Calculated properties

We ran r2SCAN+rVV10//rev-vdW-DF2 on the Ni adatom on Cl-precovered, Si-terminated NiSi2(111) (5.2 Cl/nm²) (1.15 nm² cell) (remark: the same calculation in rev-vdW-DF2 missed its lab check on clean surfaces) and found that its formation energy (against Ni(s)) is -0.55 eV and its change in adsorption energy from the clean surface (positive if weaker) is -0.26 eV.
We ran RPBE on rescaled r2SCAN geometries on the Ta_Nb-O_i pair in cubic Nb (space group Im-3m, no. 229) (108-site supercell, 3.69 Å apart, sharing 2 host neighbours, O beside 6 Nb) (remark: not checked against measurements) and found that its binding energy (positive if they attract) is 0.000 eV.
When a C atom (in C4H12N2Zr; bonded to 3 H and N; one of 4 alike) of the adsorbed product of the step O-H* + O-Zr(NMe2)3* → (O)2Zr(NMe2)2* + HNMe2 (earlier: Zr(NMe2)4 binds at O-H and loses NMe2 as HNMe2) on hydroxylated hexagonal La2O3(0001) surface at a coverage of 10.0 OH nm⁻² (coverage 0.83 per nm²) is calculated with r2SCAN ΔSCF on r2SCAN+rVV10 geometries (remark: its lab check passed, but had no case like this; one of several forms of this termination; the surface is metastable, as it has a lower form; the product may have lower forms; a little less sure, as it converged slowly), the core-level C 1s binding energy (from the vacuum level of the adsorbate-free surface, calibrated to one measured line) is 289.15 eV.
We ran PBE0-D3(BJ)//ωB97X-D3(BJ) on the protolytic ligand substitution of Ti(CH3)Cl3(g) with HN(CH3)2(g) that produces Ti(N(CH3)2)Cl3(g) and releases CH4(g) (remark: the same calculation in ωB97M-V missed its lab check on transition metals' reaction enthalpies) and found that its reaction enthalpy at 298 K is -129.3 kJ/mol.
When the oxidative addition RuCl2(CO)2(g) + CH3CH2I(g) → Ru(C2H5)Cl2I(CO)2(g) is calculated with ωB97X-D3(BJ) (remark: a species has a lower, rearranged form), the Hirshfeld charge on the Ru in the product is 0.35 e.
We ran r2SCAN+rVV10 on Si at an interstitial site in orthorhombic Sb2Se3 and found that its Bader charge of the Si atom (defect charge +4) is 2.22 e, its Bader charge of the Si atom (defect charge +2) is 1.64 e and its Bader charge of the Si atom (defect charge 0) is 0.99 e.
We ran hybrid DFT (HSE06) on a pair made of substitutional F on the O site and substitutional Si on the Hf site in HfZrO4 (space group Pc, no. 7) (polar orthorhombic phase, Hf and Zr in alternate (001) planes, charge 0, spin 1/2, on the O site with 2 Hf and 1 Zr at a mean 2.11 Å, about C1 symmetry, nucleus: O with 1 Si at 1.68 Å, 1 Hf at 2.17 Å and 1 Zr at 2.37 Å, 1.68 Å from the atom with the most spin) (remark: this charge is never the stable one) and found that its principal ¹⁷O hyperfine value (smallest in size) is -66.8 MHz, its principal ¹⁷O hyperfine value (middle in size) is -67.7 MHz, its principal ¹⁷O hyperfine value (largest in size) is -100 MHz and its core-polarization part of the isotropic ¹⁷O hyperfine coupling is 7.44 MHz.
We ran DFT (r2SCAN) on an O atom (bonded to 2 Ga and 1 Zn; 3.18 Å from the defect) at an O vacancy holding one H (charge -1; as H on metal; the missing O was bonded to 2 Ga and 1 Zn; nearest metals Zn at 1.7 Å, Ga at 1.7 Å, Ga at 2.1 Å, Zn at 3.4 Å and Ga at 3.5 Å) in amorphous ternary oxide containing gallium and zinc in a mole ratio of 1 to 1 (remark: not checked against measurements; a learned potential made the glass; metals trap two of the electrons; without the cell's charged background, about 0.2 eV higher per unit of positive charge; with the core hole its sign may differ) and found that its initial-state O 1s binding-energy shift (relative to its element's mean in the defect-free film) is -0.01 eV and its initial-state O 1s binding-energy shift (relative to the same atom without the defect) is -0.23 eV.
When a pair made of substitutional As on the Si site and substitutional F on the C site in 4H-SiC (4H polytype, charge +1, spin 1/2, on the hexagonal site of Si and the quasi-cubic site of C, about C1 symmetry, nucleus: Si with 4 C at 1.88 to 1.90 Å, 3.11 Å from the atom with the most spin) is calculated with DD-PBE0 on HSE06 geometries, the net spin on the atom (in its Voronoi cell) is 0.011 electrons.
When acetic acid adsorbed on zinc-blende ZnS(110), with one H2S for each top Zn, a third of them split into SH and H (coverage 0.82 per nm², intact) is calculated with ωB97M-V//r2SCAN+rVV10 (remark: not checked against measurements), the adsorption energy (negative if bound) is -0.72 eV.
When the reaction Ni(iPr-dad)2* + O* → Ni(CH3CH(CH3)NCHCHNC(CH3)CH3)(iPr-dad)* + OH* on Ni(111) (iPr-dad: 1,4-diisopropyl-1,4-diazabutadiene) is calculated with RPBE//rev-vdW-DF2, the activation barrier from the separately adsorbed reactants is 1.31 eV.
When an O atom (neighbours Ga at 1.87 Å (which has 4 O), Ga at 1.88 Å (4 O), Ga at 1.92 Å (4 O); 2.9 Å from the defect) at an O vacancy (charge 0; the missing O was bonded to 1 In and 2 Ga; nearest metals Ga at 1.6 Å, In at 1.7 Å, Ga at 2.8 Å, Ga at 3.2 Å and Ga at 3.6 Å) in amorphous In-Ga-Zn oxide (In:Ga:Zn = 2:3:1) (1 eV broadening, energy scale calibrated to ZnO's measured peak) is calculated with r2SCAN with a full core hole (remark: such values missed their lab check; a learned potential made the glass; includes a lasting rearrangement of the glass), the onset of the O K-edge absorption (where the cross-section reaches 0.25 Mb) is 533.31 eV, the centroid of the O K-edge absorption (over 528 to 548 eV) is 538.52 eV, the peak energy of the O K-edge absorption (1st of 2 peaks) is 535.5 eV and the peak energy of the O K-edge absorption (2nd of 2 peaks) is 537.8 eV.